DFT results

Crystal; Space group; Case; Functional; Average volume per atom [A^3/atom]
Al₃Hf₅; No. 193; -; DFT (r2SCAN); 20.1
FeF4; I4/mmm; -; DFT (r2SCAN); 12.2
BaOs2P2; I4/mmm; -; DFT-PBE; 20.3
HgCu₂S₂; No. 5; non-spin-polarized; DFT (r2SCAN); 19.7
Ru₂VSc; No. 225; -; DFT (r2SCAN); 14.6
BiLi₅S₄; No. 166; -; r2SCAN+rVV10; 18.3
ZnRh₆Mo₂W; No. 11; -; DFT-PBE; 14.4
BiP₆F₃; No. 2; -; r2SCAN+rVV10; 17.7